DFT results

crystal; case; method; remark; result
an N dangling bond (backed by two Si) with Se in place of the N near the interface of Si2N2O on Si(001); 0.4 Å into the amorphous Si2N2O from interface 1; DFT (r2SCAN); "one site in one model; the defect moves or rebonds away from this site; not checked against measurements"; passivation reaction energy (negative if exothermic) exchanging atoms with trigonal Se and N2 molecules (Fermi level at mid-gap of Si) 1.52 eV
substitutional Se replacing the dangling-bond N of the Ga3 back-bonded site near a Si₃N₄–polar GaN interface; 1.0 Å deep in GaN, interface 2, N-face (0001̄) GaN/Si₃N₄; HISS; "one site in one model; not checked against measurements"; passivation reaction energy (negative if exothermic) exchanging atoms with trigonal Se and N2 molecules (Fermi level at mid-gap of GaN) -0.57 eV